First-principles data

Crystal; Symmetry; Functional; Remark; Top optical phonon [cm-1]
TlPF6; R-3m; GGA-PBEsol; without LO-TO splitting; 787